Simulation summary

crystal & symmetry & case & functional & remark & result \\
\hline
VSi2 & P6222 & S migration by the interstitial mechanism, on the way S takes a site of Si and pushes that atom out & DFT-r2SCAN & not checked against measurements; an unconverged hop may be higher; reaching this path from the most stable site may cost more & E$_{m}$ (3D diffusion, without ZPE) 0.91 eV; activation barrier for 3D migration including zero-point vibrational energy 0.91 eV \\
tantalum disilicide & P6$_{2}$22, No. 180 & interstitial S diffusion, at rest S takes a site of Si and pushes that atom out & DFT-r2SCAN & not checked against measurements; reaching this path from the most stable site may cost more & E$_{m}$ (3D diffusion, without ZPE) 0.81 eV; activation barrier for 3D migration including zero-point vibrational energy 0.81 eV \\
Mo3Si & Pm-3n & P migration by the interstitial mechanism & RPBE on rescaled r²SCAN geometries & not checked against measurements & E$_{m}$ (3D diffusion, without ZPE) 0.13 eV; ZPE-corrected 3D migration barrier (ZPE from r2SCAN) 0.11 eV \\
titanium nitride & Fm$\bar{3}$m, No. 225 & interstitial P diffusion, at rest P takes a site of N and pushes that atom out & PBEsol on rescaled r²SCAN geometries & not checked against measurements; the small cell strains the interstitial, raising its energy; the small cell strains the saddle, raising its energy; a lower path may have been missed & E$_{m}$ (3D diffusion, without ZPE) 1.71 eV; ZPE-corrected 3D migration barrier (ZPE from r2SCAN) 1.68 eV \\
Ta2N & P-31m & P migration by the interstitial mechanism, at rest P takes a site of N and pushes that atom out & DFT-r2SCAN & not checked against measurements; the lowest interstitial has a host atom off its site, which may take a high barrier to reach; in the undisturbed crystal it would dissolve less, bind to vacancies more strongly and perhaps move faster; reaching this path from the most stable site may cost more & E$_{m}$ (3D diffusion, without ZPE) 3.29 eV; activation barrier for 3D migration including zero-point vibrational energy 3.28 eV \\
zirconium disilicide & Cmcm, No. 63 & interstitial Cl diffusion, at rest Cl takes a site of Si and pushes that atom out & r²SCAN+rVV10 on rescaled r²SCAN geometries & not checked against measurements; reaching this path from the most stable site may cost more & E$_{m}$ (3D diffusion, without ZPE) 2.50 eV; ZPE-corrected 3D migration barrier (ZPE from r2SCAN) 2.51 eV \\
platinum dialuminide & Fm$\bar{3}$m, No. 225 & interstitial N diffusion & DFT-r2SCAN & not checked against measurements; the lowest interstitial has a host atom off its site, which may take a high barrier to reach; in the undisturbed crystal it would dissolve less, bind to vacancies much more strongly and perhaps move faster & E$_{m}$ (3D diffusion, without ZPE) 1.42 eV; activation barrier for 3D migration including zero-point vibrational energy 1.40 eV \\
Ti2AlC & P63/mmc & P migration by the interstitial mechanism & PBEsol on rescaled r²SCAN geometries & not checked against measurements & E$_{m}$ (3D diffusion, without ZPE) 5.31 eV; ZPE-corrected 3D migration barrier (ZPE from r2SCAN) 5.30 eV \\